Computed values

- In-Ga-Zn oxide (amorphous, 3:2:1 metal atomic ratio), Ga atom (bonded to 4 O; 3.70 Å from the defect) at an O vacancy (charge +2; the missing O was bonded to 3 In and 1 Ga; nearest metals In at 2.1 Å, In at 2.5 Å, In at 2.5 Å, Ga at 2.8 Å and Ga at 3.7 Å): LAK on r²SCAN geometries (remark: such values missed their lab check; a learned potential made the glass) ⁷¹Ga quadrupolar coupling constant C_Q -19.5 MHz
- regular C-C bond with added 2 F near the interface of SiO2 on the polar faces of 4H-SiC (model 4), 1.1 Å into the 4H-SiC from interface 1, the Si face, (0001), of 4H-SiC against SiO2: HSE06 (remark: one site in one model; the defect moves or rebonds away from this site) integrated spin density in charge state +2 0.00 Bohr magnetons